DFT results

Crystal & Symmetry & Theory & Remark & net magnetic moment μ [μ_B/atom] \\
\hline
HfTaP2 & P63/mmc & r²SCAN & - & 0.00 \\
LiDy4Al2TaO12 & P-1 & r²SCAN+rVV10 & 4f moments left out & 0.00 \\
TlPbZrTaO6 & Pmn21 & r²SCAN & - & 0.00 \\
tetragonal zircon BVO & - & r²SCAN+U & - & 0.00 \\
YMgO2F & R3m & r²SCAN & - & 0.00 \\
monoclinic O8 Sb2 W1 & Pc & r²SCAN+rVV10 & - & 0.00 \\
rhombohedral Ge1 K1 Sb1 & R3m & HSEsol & - & 0.00 \\
SnO & Pmn21 & r²SCAN+rVV10 & - & 0.00 \\
tetragonal Cd2 Ga2 Ni3 Pd1 & P4/mmm & PBEsol & - & 0.00 \\
trigonal O15 Sr5 Ta4 & P-3m1 & HSE06 & - & 0.00 \\
orthorhombic Ag1 Au1 Cs1 Ta1 Te4 & Ama2 & r²SCAN & - & 0.00 \\
tetragonal Bi2 Cd1 Pt2 Y1 & I-42d & r²SCAN+rVV10 & - & 0.00 \\
rhombohedral molybdenum difluoride dioxide (MoO$_{2}$F$_{2}$) & R3c & r²SCAN & - & 0.00 \\
tetragonal Mn1 O6 Pb2 Ti1 & I4mm & r²SCAN+U & - & 0.00 \\
YZrB4 & P6/mmm & r²SCAN & - & 0.00 \\
orthorhombic B2 C8 Sr1 & Pnna & HSE06 & - & 0.00 \\